compound, space group, system, functional, remark, result
BaVS3, Pm-3m, at a pressure of 4 GPa, PBEsol, -, density of states within about 0.2 eV of the Fermi level 0.518 states/eV per atom; spin polarisation near the Fermi level 16.68 %
Au2SiSe3, Cmc21, -, PBEsol+D3(BJ), doubtful: it includes the strain energy of another functional's geometry, energy of formation 0.0 eV per atom
CsRbHgTe, F-43m, -, TM, -, volume 41 Å³ per atom
CrPt2Ga, P4/mmm, -, HSE06, -, energy of formation -0.7 eV per atom